HSE06 run on Ac1 F6 Ga1 (space group R-3m, no. 166), neutral interstitial O atom (Oᵢ), 24-atom supercell finished: calculated widest gap near the Fermi level = 4.521 eV, calculated gap between filled and empty levels = 4.521 eV, net spin moment of the cell = 2 μB, largest spin moment on one atom = 1.632 μB
SevenNet-0 (machine-learned potential) run on NbCr2Pd9 (space group P4/mmm), neutral Pd-on-Nb antisite, 48-atom cell, from the pure elements finished: formation energy = 1.31 eV
r2SCAN run on As1 Ni10 P1 V2 (space group I4/mmm, no. 139) finished: density of states within about 0.4 eV of the Fermi level = 0.727 states/eV per atom, spin polarisation near the Fermi level = 47.78 %, largest spin moment on one atom = 1.217 μB, energy of mixing from VNi5As and VNi5P in the P4/mmm structure = 9.269 meV/atom
LDA run on Nb3V4Sn2 (space group P-3m1) (remark: doubtful: it includes the strain energy of another functional's geometry) finished: formation energy = -0.04 eV per atom
PET-MAD-S 1.6 (machine-learned potential) run on Ru5 Ta2 V1 (space group Pbam, no. 55), neutral vanadium-site vacancy (v_V), pure-element reservoirs, 32-atom supercell finished: formation energy = 3.33 eV
HSE06 run on Ag3 Mg3 Sn1 (space group P6₃/m, no. 176), neutral Sn-site vacancy (V_Sn), pure-element reservoirs, 28-atom supercell (remark: doubtful: it includes the strain energy of another functional's geometry) finished: formation energy = 1.20 eV
PBEsol run on AgCu2MnSe4 (space group I-42m), Pb substituting for Mn, 1 in 4 finished: density of states within about 0.4 eV of the Fermi level = 0.565 states/eV per atom, spin polarisation near the Fermi level = 27.47 %, net spin moment of the cell = 5.961 μB, largest spin moment on one atom = 2.913 μB
MS-B86bl run on CoPd3Zr2Si4 (space group C222) finished: formation energy = -0.81 eV per atom
evGW0@r2SCAN run on Bi1 Ge1 Sc1 Te4 (space group R3m, no. 160), nanosheet, 1 monolayer finished: calculated smallest direct gap = 1.544 eV
HSE06 run on In4 N3 P1 (space group Pm, no. 6), substitutional As on the N site (As_N) (site 2 of 3), 1 out of 12 finished: calculated gap between filled and empty levels = 0.058 eV
LDA+U+SOC run on 2H-molybdenum disulphide (space group P6₃/mmc, no. 194), substitutional La on the Mo site (La_Mo), 1 out of 8 (remark: doubtful) finished: net spin moment of the cell = 1.738 μB, largest spin moment on one atom = 0.221 μB, largest orbital moment on one atom, in size = 0.058 μB
PBEsol run on (10-10)-oriented Ga1 Y1 Zn2 surface (space group P6₃/mmc, no. 194), 7.4 Å thick finished: density of states within about 0.2 eV of the Fermi level = 0.499 states/eV per atom
r2SCAN run on Ag2 Al7 Ca3 (space group R-3m, no. 166), substitutional Pd on the Ag site (Pd_Ag), 1 out of 8 finished: lattice constant a = 5.597 Å, lattice constant c = 26.65 Å, mean distance from the doped site to its 6 nearest neighbours = 2.653 Å, change in volume per atom = -0.423 %
PBEsol run on (010)-oriented As2 Ca1 Hg1 Sr1 surface (space group Cmc2₁, no. 36), 17.0 Å thick finished: ionization potential = 2.70 eV
HSE06 run on Au1 Sc1 Zn1 Zr1 (space group P4mm, no. 99), substitutional Ta on the Zr site (Ta_Zr), 1 out of 8 finished: density of states within about 0.4 eV of the Fermi level = 0.609 states/eV per atom
MS-PBEl run on (11-20)-oriented C1 Ge1 Si6 surface (space group R3m, no. 160), 7.4 Å thick (remark: doubtful: it includes the strain energy of another functional's geometry) finished: surface energy = 1.30 J/m²
LDA run on calcium nitride fluoride (space group Fd-3m, no. 227) finished: mean electron effective mass = 0.41 electron masses
optB88-vdW run on delafossite LaCuO2 (space group R-3m), Cd substituting for Cu, 25% Cd finished: net spin moment of the cell = 0.960 μB, largest spin moment on one atom = 0.168 μB
r2SCAN run on Al6 Co1 Ni4 Rh1 (space group Pmm2, no. 25), neutral Co on the Al site (Co_Al) (next to 6 Al, 2 Co, 4 Ni and 2 Rh), pure-element reservoirs, 24-atom supercell finished: formation energy = 1.64 eV
PBEsol run on (10-10)-oriented Pb2 S2 Se1 Sn1 surface (space group P-3m1, no. 164), 10.9 Å thick finished: calculated smallest direct gap = 0.678 eV
SCAN+rVV10 run on (010)-oriented Cu2 S3 Se1 Si1 Zn1 surface (space group Cm, no. 8), 14.8 Å thick finished: ionization potential = 5.67 eV
r2SCAN run on PbSnSeTe (space group R-3m), P substituting for Te (next to 6 Sn), 1 in 8 (remark: doubtful: the cells may differ in a second way, such as a distortion that only some of them made, so their differences needn't come from the stated change) finished: substitution energy = 1.05 eV
PBEsol+D3(BJ) run on Cd1 Ge1 K2 S2 Se2 (space group C2, no. 5) (remark: doubtful: it includes the strain energy of another functional's geometry) finished: energy of mixing from K2CdGeSe4 and K2CdGeS4 in the I-42m structure = 5.720 meV/atom
LDA run on Ni1 P1 V1 (space group P-62m, no. 189) finished: density of states within about 0.4 eV of the Fermi level = 0.943 states/eV per atom
r2SCAN+SOC run on Ca1 O6 Pt1 Ra2 (space group Fm-3m, no. 225) finished: density of states within about 0.4 eV of the Fermi level = 0.584 states/eV per atom
HSE06 run on Al1 Ga1 Mg1 O4 (space group C2/m, no. 12), substitutional Sn on the Ga site (Sn_Ga), 1 out of 6 finished: substitution energy = 4.08 eV
HISS+SOC run on (001)-oriented Pb1 Sr2 surface (space group Pnma, no. 62), 20.2 Å thick (remark: doubtful: the k-points may have missed a band edge, or a crossing of bands) finished: ionization potential = 2.63 eV
HSE06 run on TiTaC2 (space group P4mm), Zr substituting for Ta (site 3 of 3), 1 in 12 finished: density of states within about 0.4 eV of the Fermi level = 0.220 states/eV per atom
HSE06 run on (10-10)-oriented F6 Mg1 Zn2 surface (space group P-31m, no. 162), 4.4 Å thick finished: electron affinity = 2.70 eV
PBEsol run on Ir1 Li2 Na2 O4 (space group C2/m, no. 12), neutral O-site vacancy (V_O) (4-fold site), 27-atom supercell finished: net spin moment of the cell = 3 μB, largest spin moment on one atom = 0.553 μB
r2SCAN run on Au3 Pd1 Sn6 (space group P2₁/c, no. 14) finished: volume = 23.2 Å³ per atom
r2SCAN+D3(BJ) run on plutonium tribromide (space group Cmcm, no. 63), nanosheet, 2-layer finished: largest spin moment on one atom = 4.803 μB